DFT results

Q: What does MACE-MPA-0 (machine-learned potential) give for the point defect Ni_Ti^{×} in BaTiNiP2 (I-4m2, No. 119) (25-atom host supercell, chemical potentials taken from the elemental phases)?
A: The formation energy is 1.4 eV.

Q: What does HSE06 hybrid DFT give for a neutral In-on-Ga antisite (site 1 of 5) in a sheet of InGa5TeSe5 (36-atom cell, from the pure elements) (remark: doubtful: it includes the strain energy of another functional's geometry)?
A: The formation energy is 0.3 eV.

Q: What does HSE06 hybrid DFT give for a neutral Ni-on-Si antisite in Ni6BSi2 (P31m) (27-atom cell, from the pure elements) (remark: doubtful: it includes the strain energy of another functional's geometry)?
A: The formation energy is 2.8 eV.

Q: What does HSE06 hybrid DFT give for the point defect V_La^{×} in La2MnPt3As4 (P-4m2, No. 115) (30-atom host supercell, chemical potentials taken from the elemental phases) (remark: not the ground state; doubtful: it includes the strain energy of another functional's geometry)?
A: The formation energy is 3.8 eV.

Q: What does SCAN give for the point defect Na_i^{×} in NaRuBi2O6 (R3, No. 146) (30-atom host supercell, chemical potentials taken from the elemental phases) (remark: doubtful: it includes the strain energy of another functional's geometry)?
A: The formation energy is -0.7 eV.

Task: estimate the r2SCAN-L result for the point defect V_Zr^{×} (13-fold site) in Sc3ZrO (Cm, No. 8) (30-atom host supercell, chemical potentials taken from the elemental phases) (remark: doubtful: it includes the strain energy of another functional's geometry).
Answer: formation energy 2.0 eV

Q: What does PET-OMat-S (machine-learned potential) give for a neutral Ru-on-Ti antisite in Ti3Ru2Sn3 (P-62m) (24-atom cell, from the pure elements)?
A: The formation energy is 1.5 eV.

Q: What does PET-OMat-S (machine-learned potential) give for the point defect V_Ca^{×} in ordered Cs0.5Rb0.5CaBi (P4mm, No. 99) (24-atom host supercell, chemical potentials taken from the elemental phases)?
A: The formation energy is 3.0 eV.

Task: estimate the SOGGA result for the point defect Sc_Y^{×} (site 1 of 2) in Y3Sc2InN6 (P-3m1, No. 164) (36-atom host supercell, chemical potentials taken from the elemental phases) (remark: doubtful: it includes the strain energy of another functional's geometry).
Answer: formation energy -0.1 eV

Task: estimate the r2SCAN meta-GGA result for the point defect V_O^{×} in rock-salt ZnO (32-atom cell, Zn-rich growth conditions).
Answer: formation energy 1.6 eV

Q: What does GGA-PBEsol give for a neutral Hg-on-I antisite in Cu2HgI4 (P-42m) (28-atom cell, from the pure elements)?
A: The formation energy is 1.7 eV.

Task: estimate the r2SCAN+SOC result for a neutral S vacancy (site 6 of 6) in CdHg3Zn2S6 (P3m1) (36-atom cell, from the pure elements) (remark: doubtful: it includes the strain energy of another functional's geometry).
Answer: formation energy 2.3 eV

Task: estimate the OFR2 result for the point defect V_K^{×} in K2HfTaO6 (Fm-3m, No. 225) (40-atom host supercell, chemical potentials taken from the elemental phases) (remark: doubtful: it includes the strain energy of another functional's geometry).
Answer: formation energy 4.8 eV

Task: estimate the SevenNet-0 (machine-learned potential) result for the point defect B_i^{×} in Hf5In3 (Cmmm, No. 65) (32-atom cell, Hf-rich growth conditions).
Answer: formation energy -1.0 eV

Q: What does r2SCAN+D3(BJ) give for the point defect V_F^{×} in AgCu2BiF8 (I422, No. 97) (24-atom host supercell, chemical potentials taken from the elemental phases)?
A: The formation energy is 3.8 eV.

Q: What does r2SCAN meta-GGA give for a neutral Te-on-S antisite (site 2 of 5) in ZrMo3S5Te3 (P3m1) (36-atom cell, from the pure elements) (remark: doubtful: it includes the strain energy of another functional's geometry)?
A: The formation energy is 0.8 eV.

Task: estimate the GGA-PBEsol result for the point defect O_i^{×} in ordered GaP0.25As0.5Sb0.25 (P-42m, No. 111) (32-atom host supercell, chemical potentials taken from the elemental phases).
Answer: formation energy -1.7 eV

Q: What does GGA-PBEsol give for the point defect Mo_Nb^{×} (next to 6 Mo, 6 Nb and 2 Pt) in Nb6Mo5Pt (C2/m, No. 12) (24-atom host supercell, chemical potentials taken from the elemental phases)?
A: The formation energy is 0.5 eV.

Q: What does r2SCAN+D3(BJ) give for a neutral Sb-on-Ga antisite in GaAl2P2Sb (Imm2) (30-atom cell, from the pure elements) (remark: doubtful: it includes the strain energy of another functional's geometry)?
A: The formation energy is 2.2 eV.

Task: estimate the r2SCAN meta-GGA result for a neutral Mg-on-Au antisite (8-fold site) in Sr3Mg4Au4 (Immm) (33-atom cell, from the pure elements).
Answer: formation energy 2.1 eV

Task: estimate the r2SCAN meta-GGA result for the point defect V_Ag^{×} in Sc3AgIn2 (P4/mmm, No. 123) (24-atom host supercell, chemical potentials taken from the elemental phases).
Answer: formation energy 1.3 eV

Task: estimate the HSE06 hybrid DFT result for the point defect H_i^{×} in NbWMo2 (P4/mmm, No. 123) (32-atom host supercell, chemical potentials taken from the elemental phases) (remark: doubtful: it includes the strain energy of another functional's geometry).
Answer: formation energy 0.1 eV

Task: estimate the r2SCAN meta-GGA result for the point defect V_Co^{×} (site 4 of 4) in Ti3TaCo8 (R3m, No. 160) (36-atom host supercell, chemical potentials taken from the elemental phases) (remark: doubtful).
Answer: formation energy 2.0 eV

Q: What does r2SCAN meta-GGA give for the point defect N_i^{×} in Ta2Al (I41/amd, No. 141) (24-atom cell, Al-rich growth conditions)?
A: The formation energy is -1.5 eV.